Calculated properties

ωB97M-V//PBE0-D3(BJ) gives gaseous In(tfac) (tfac: trifluoroacetylacetonato) a spin multiplicity of the ground state of 1. ωB97M-V//PBE0-D3(BJ) gives gaseous NiF (remark: the program warned about an electronic state) a spin multiplicity of the ground state of 2. ωB97M-V//PBE0-D3(BJ) predicts that gaseous Mo(CO)3 has a spin multiplicity of the ground state of 1. ωB97M-V//PBE0-D3(BJ) gives gaseous MoF(OH)4 a spin multiplicity of the ground state of 2. ωB97M-V//ωB97X-D3(BJ) predicts that gaseous CuF(dmap)⁺ (cation of: (1-dimethylamino-2-propoxo)fluorocopper) (remark: a ground state's spin is unsure; the ion is at best metastable) has a ground-state multiplicity of 3. ωB97M-V//ωB97X-D3(BJ) gives gaseous Si(OtBu) (name: (tert-butoxo)silicon) a ground-state multiplicity of 2. ωB97M-V//ωB97X-D3(BJ) gives gaseous PdCpF⁺ (cation of: (cyclopentadienyl)fluoropalladium) a ground-state multiplicity of 2. ωB97M-V//ωB97X-D3(BJ) gives gaseous ZrCp(OH)⁺ (cation of: (cyclopentadienyl)(hydroxo)zirconium) a ground-state multiplicity of 2. ωB97M-V//ωB97X-D3(BJ) gives gaseous TiCpCl2⁻ (anion of: dichloro(cyclopentadienyl)titanium) a ground-state multiplicity of 3. ωB97M-V//ωB97X-D3(BJ) predicts that gaseous As(OEt)⁺ (cation of: ethoxoarsenic) has a ground-state multiplicity of 2. ωB97M-V//ωB97X-D3(BJ) gives gaseous Ru(dmpd) (name: (2,4-dimethylpentadienyl)ruthenium) a ground-state multiplicity of 2. ωB97M-V//ωB97X-D3(BJ) gives gaseous Ir((CH3)3CNH)F5 (remark: spin-contaminated) a ground-state multiplicity of 2.